YAl3O6 in R-3 by MACE-MPA-0 (machine-learned potential) => elastic tensor component C44 66.61 GPa, VRH Poisson's ratio 0.260, isotropic aggregate V_P 8.655 km/s, transverse wave speed c_T in a polycrystalline solid 4.932 km/s, Debye temperature Θ_D from the average sound velocity 739.4 K